Calculated properties

[optB88-vdW//rev-vdW-DF2] N₂H₄* decomposition to 2 NH₂* on the acetylacetonate-covered Mo(110) surface (2.3 ligands/nm²), 1.75 nm² cell, acac: acetylacetonate (remark: not checked against measurements; the layer rearranges into a lower form than its reference; the layer has a lower arrangement that the search missed): ΔEr (each adsorbed species calculated separately) = -2.25 eV
[r²SCAN+rVV10//rev-vdW-DF2] reaction Hf(CH3O)(MeCp)* → Hf(CH3O)* + (MeCp)* on Hf/N-terminated HfN(100) (remark: this method puts whole depositions too far uphill): ΔEr (each adsorbed species calculated separately) = 1.36 eV